DFT results

unmodified copper (100), ordered monolayer of the amine C18H39N (R-NH2 → RNH2*, R = octadecyl), Γ = 5.26 molecules nm⁻², 2/cell by r2SCAN+rVV10 on rev-vdW-DF2 geometries (remark: this kind of calculation missed its lab check; such changes were mostly too negative; not every molecule is bonded to the surface) -> ΔΦ -2.21 eV